{"formula": "InOF(100)/CuAlSe2(110) interface", "xc": "r2SCAN+rVV10 with HSE06 band edges", "valence offset (film less substrate) [eV]": -2.76, "conduction offset (film less substrate) [eV]": -1.93}
{"formula": "P-43m Cu3VSe4(110) on Ia-3 Dy2O3(110)", "xc": "r2SCAN+rVV10 with HSE06 band edges", "remark": "4f levels left out", "valence offset (film less substrate) [eV]": 2.23, "conduction offset (film less substrate) [eV]": -1.57}
{"formula": "SiGe(110)/InF3(01-12) interface", "xc": "r2SCAN+rVV10 with HSE06 band edges", "valence offset (film less substrate) [eV]": 5.57, "conduction offset (film less substrate) [eV]": 0.137}
{"formula": "Ga3PO7(11-20)/La2SiO5(010) interface", "xc": "r2SCAN+rVV10 with HSE06 band edges", "valence offset (film less substrate) [eV]": -0.826, "conduction offset (film less substrate) [eV]": -1.60}
{"formula": "P63/m Si3N4(11-20) on Fddd Ag2SO4(111)", "xc": "r2SCAN+rVV10 with HSE06 band edges", "valence offset (film less substrate) [eV]": 1.07, "conduction offset (film less substrate) [eV]": 3.69}
{"formula": "Bi2TeO6(010)/Ta3N5(110) interface", "xc": "r2SCAN+rVV10 with HSE06 band edges", "valence offset (film less substrate) [eV]": -1.43, "conduction offset (film less substrate) [eV]": -0.694}
{"formula": "V2O5(001)/BP(111)B interface", "xc": "r2SCAN+rVV10 with HSE06 band edges", "valence offset (film less substrate) [eV]": -1.88, "conduction offset (film less substrate) [eV]": -0.995}
{"formula": "CaS(100)/Al4C3(0001) interface", "xc": "r2SCAN+rVV10 with HSE06 band edges", "valence offset (film less substrate) [eV]": -1.31, "conduction offset (film less substrate) [eV]": -0.0526}
{"formula": "KDyS2(10-11)/SnO2(100) interface", "xc": "r2SCAN+rVV10 with HSE06 band edges", "remark": "4f levels left out", "valence offset (film less substrate) [eV]": 2.16, "conduction offset (film less substrate) [eV]": 2.46}
{"formula": "AgCoO2(0001)/SnO2(101) interface", "xc": "r2SCAN+rVV10 with HSE06 band edges", "valence offset (film less substrate) [eV]": 1.56, "conduction offset (film less substrate) [eV]": 1.50}
{"formula": "NbO2(100)/WSe2(0001) interface", "xc": "r2SCAN+rVV10 with HSE06 band edges", "valence offset (film less substrate) [eV]": -0.150, "conduction offset (film less substrate) [eV]": -0.0486}
{"formula": "hexagonal BN(0001)/Si(110) interface, coincidence cell 3", "xc": "r2SCAN+rVV10 with HSE06 band edges", "valence offset (film less substrate) [eV]": -1.73, "conduction offset (film less substrate) [eV]": 2.67}
{"formula": "Bi2OS2(001)/Si(110) interface, coincidence cell 4", "xc": "r2SCAN+rVV10 with HSE06 band edges", "valence offset (film less substrate) [eV]": -0.762, "conduction offset (film less substrate) [eV]": -0.938}
{"formula": "ThO2(111)/AlP(111)B interface, coincidence cell 3", "xc": "r2SCAN+rVV10 with HSE06 band edges", "valence offset (film less substrate) [eV]": -1.85, "conduction offset (film less substrate) [eV]": 1.92}
{"formula": "RuS2(100)/Cu2ZnSnS4(100) interface", "xc": "r2SCAN+rVV10 with HSE06 band edges", "valence offset (film less substrate) [eV]": -0.564, "conduction offset (film less substrate) [eV]": -0.145}
{"formula": "I41/a CaMoO4(001) on Pnma Sb2S3(100)", "xc": "r2SCAN+rVV10 with HSE06 band edges", "valence offset (film less substrate) [eV]": -2.55, "conduction offset (film less substrate) [eV]": 0.483}
{"formula": "Lu2WO6(001)/KAlF4(001) interface, coincidence cell 2", "xc": "r2SCAN+rVV10 with HSE06 band edges", "valence offset (film less substrate) [eV]": 3.22, "conduction offset (film less substrate) [eV]": -1.74}
{"formula": "ZnGa2O4(100)/ZnCr2O4(100) interface", "xc": "r2SCAN+rVV10 with HSE06 band edges", "valence offset (film less substrate) [eV]": -1.30, "conduction offset (film less substrate) [eV]": -1.14}
{"formula": "Fm-3m HoN(100) on Fm-3m Cs2PtCl6(110)", "xc": "r2SCAN+rVV10 with HSE06 band edges", "remark": "4f levels left out", "valence offset (film less substrate) [eV]": 2.25, "conduction offset (film less substrate) [eV]": -0.0735}
{"formula": "MgF2(110)/XeF2(101) interface, coincidence cell 3", "xc": "r2SCAN+rVV10 with HSE06 band edges", "valence offset (film less substrate) [eV]": -1.73, "conduction offset (film less substrate) [eV]": 4.02}
{"formula": "Cu2HgGeS4(001)/Ga2AsP(001) [zincblende (100)] interface", "xc": "r2SCAN+rVV10 with HSE06 band edges", "valence offset (film less substrate) [eV]": -1.18, "conduction offset (film less substrate) [eV]": -1.86}
{"formula": "I4122 CdAs2(100) on P63/mmc BaAgSb(11-20), fit 2", "xc": "r2SCAN+rVV10 with HSE06 band edges", "valence offset (film less substrate) [eV]": -0.773, "conduction offset (film less substrate) [eV]": -0.219}
{"formula": "Sr4P2O(101)/rhombohedral Al2O3(0001) interface", "xc": "r2SCAN+rVV10 with HSE06 band edges", "valence offset (film less substrate) [eV]": 2.59, "conduction offset (film less substrate) [eV]": -3.70}
{"formula": "R-3m CaCN2(01-12) on R-3m B6As(10-11)", "xc": "r2SCAN+rVV10 with HSE06 band edges", "valence offset (film less substrate) [eV]": -0.810, "conduction offset (film less substrate) [eV]": 0.653}